double perovskite YBa2SbO6 in Fm-3m by DFT-r2SCAN => depth of the in-gap state of the self-trapped hole 1.51 eV, self-trapping energy EST of a hole 0.37 eV
monoclinic TbO2H by DFT-HSE06 (remark: 4f levels left out) => calculated smallest valence-to-conduction band separation at the same k-point 5.65 eV
orthorhombic ZnRhDy in Pnma by DFT-r2SCAN => shear modulus μ 33 GPa, tensile modulus 90 GPa
CaZnBi2 in I4/mmm by r2SCAN+rVV10 => volume per atom 27.1 Å^3/atom
(131) monoclinic Ga2Na2S3 surface in C2/m by r2SCAN+rVV10 => VBM depth below vacuum 4.79 eV
tetragonal SnCd2S4 in I-42m by DFT-r2SCAN => formation enthalpy -0.64 eV per atom
cubic Ru7Zr4Ge6 in Im-3m by DFT-HSE06 => calculated energy band gap 0.29 eV
(1-10) triclinic ordered AgGa0.0625Al0.9375Te0.5Se1.5 surface in P1 by DFT-r2SCAN => surface formation energy 0.42 J/m²